We ran r2SCAN on a (100) slab of AlCu2BSe4 (I-4) (t_film = 10.8 Å) and found that its surface formation energy is 0.89 J/m2.
When a (110) slab of PdFe2Ti3 (P4/mmm) (t_film = 6.1 Å) is calculated with EAM (force field), the surface formation energy is 1.68 J/m2.
When a (11-20) slab of Al3GaBAs5 (R3m) (t_film = 5.8 Å) is calculated with HSE06, the average nearest-neighbor distance ⟨dNN⟩ is 2.291 Å, the slab thickness d between the centres of the outermost atoms is 4.584 Å and the minimum atomic pair distance r_min is 1.736 Å.
We ran HSE06 on a neutral V_Al center (site 1 of 3) in Al3InN3P (Pm) (pure-element reservoirs, 32-atom supercell) (remark: doubtful: it includes the strain energy of another functional's geometry) and found that its formation energy is 6.80 eV.
When a P_Te center in Nb3Te (Pm-3n) (1/8 substitution) is calculated with HSE06, the electronic DOS in a window of about ±0.4 eV centered on the Fermi energy is 0.382 states/eV per atom.
When a (10-10) slab of Sn6MgBa2 (P-3m1) (t_film = 12.0 Å) is calculated with HISS (remark: doubtful: it includes the strain energy of another functional's geometry), the surface formation energy is 0.40 J/m2.
When Y2MnAsO8 (I-4m2) is calculated with r²SCAN+rVV10, the total magnetic moment per atom is 0.17 μB/atom.
When a (11-20) slab of Bi2Ti3HfP2 (P3m1) (t_film = 5.5 Å) is calculated with PBEsol, the surface formation energy is 1.60 J/m2.
When a Sc_Nb center in NbYSi (P4/nmm) (1/8 substitution) is calculated with GAM, the electronic DOS in a window of about ±0.4 eV centered on the Fermi energy is 0.806 states/eV per atom.
We ran PET-OMat-S (machine-learned potential) on Al3InAs3Sb (P3m1) and found that its ΔEf is -0.30 eV/atom.
We ran r²SCAN+rVV10 on a Cr_Ru center in RuPdF6 (R-3) (1/4 substitution) (remark: doubtful: the run may have ended in a false, metastable or unconverged electronic or spin state) and found that its energy of substitution is -4.54 eV.
When a (100) slab of Sc2Ba2Sb2P (I4/mmm) (t_film = 12.3 Å) is calculated with r2SCAN, the surface formation energy is 0.66 J/m2.
When a neutral I vacancy in TlMnSbI6 (P312) (27-atom cell) is calculated with HSE06 (remark: doubtful: the moment doesn't fit the electron count, so bands are partly filled on this k-mesh), the calculated maximum gap around the Fermi energy is 1.193 eV, the calculated energy gap between occupied and unoccupied states is 0.000 eV, the net spin magnetization integrated over the cell is 15 μB and the max. atomic spin moment ms is 4.701 μB.
When a Nb_V center (next to 8 V) in RuV7 (Im-3m) (1/28 substitution) is calculated with HSE06, the energy of substitution is 0.37 eV.
We ran r2SCAN on a Ge_In center in In2Ir2Sr (I4/mmm) (1/10 substitution) and found that its cell length a is 4.501 Å, its lattice constant c is 10.93 Å, its ⟨dNN⟩ (dopant site, 4-fold coordination) is 2.526 Å and its change in average atomic volume is -1.458 %.
When a (110) slab of Ru2Ti3 (P4/mmm) (t_film = 8.6 Å) is calculated with r²SCAN+D3(BJ)-ATM, the work function φ is 4.40 eV.
When the (100) surface of Mg2Pd5Al (Pbam) (8.1 Å film) is calculated with HSE06, the work function φ is 4.06 eV.
We ran HISS on a neutral V_Rh center in Rh4TiMg3 (P4/mmm) (32-atom host supercell) and found that its electronic DOS in a window of about ±0.4 eV centered on the Fermi energy is 0.280 states/eV per atom.
When the (100) surface of TaNbNi (Fddd) (6.3 Å film) is calculated with PBEsol, the work function φ is 4.41 eV.
We ran HSE12s+SOC on IrMg2Si2 (P4/mbm) and found that its electronic DOS in a window of about ±0.2 eV centered on the Fermi energy is 0.121 states/eV per atom.
When a (001) slab of V2Nb2C3 (C2/m) (t_film = 5.0 Å) is calculated with r²SCAN+SOC, the work function φ is 3.98 eV.
We ran PBEsol on ZnAgPt2Sc4 (R-3m) and found that its bulk modulus B0 is 120 GPa.
When ZnSn7O8 (Amm2) is calculated with r²SCAN+D3(BJ), the cell length a is 3.797 Å, the length of lattice vector b is 7.574 Å and the lattice constant c is 19.10 Å.
When a Pb_Ti center (site 2 of 2) in Th2S3-type titanium sesquioxide (1/16 substitution) is calculated with r2SCAN, the cell length a is 7.940 Å, the length of lattice vector b is 2.919 Å, the lattice constant c is 8.106 Å, the ⟨dNN⟩ (dopant site, 7-fold coordination) is 2.356 Å and the change in average atomic volume is 4.393 %.
When CuYAs2 (I4/mmm) is calculated with SevenNet-l3i5 (machine-learned potential), the bulk modulus B0 is 96 GPa.
We ran MACE-MPA-0 (machine-learned potential) on Ru5TaTi4 (P4/mmm) (remark: without LO-TO splitting) and found that its highest Γ-point phonon frequency is 338 cm-1.
When a (110) slab of RhRuHf2 (Fm-3m) (t_film = 4.6 Å) is calculated with HSE06, the work function φ is 4.01 eV.
We ran PBEsol on neptunium monoantimonide (NpSb) (Fm-3m) and found that its cell length a is 6.118 Å, its D_calc is 10.41 g/cm3, its average nearest-neighbor distance ⟨dNN⟩ is 3.059 Å and its minimum atomic pair distance r_min is 3.059 Å. As measured, NpSb (Fm-3m) has a = 6.249 Å (NaCl type).
When WNbS4 (P-6m2) is calculated with PBEsol, the electronic DOS in a window of about ±0.4 eV centered on the Fermi energy is 0.372 states/eV per atom.
We ran PET-MAD-S 1.6 (machine-learned potential) on InGa3Al2N6 (P31m) (remark: without LO-TO splitting) and found that its highest Γ-point phonon frequency is 748 cm-1.
When a neutral V_Sb center in MnLiSb (P4/nmm) (pure-element reservoirs, 24-atom supercell) is calculated with PET-OMat-S (machine-learned potential), the formation energy is 2.80 eV.
We ran HSE06 on a neutral Vac_N center (site 2 of 4) in V2Nb3CN4 (P3m1) (pure-element reservoirs, 40-atom supercell) (remark: doubtful: it includes the strain energy of another functional's geometry) and found that its formation energy is 3.72 eV.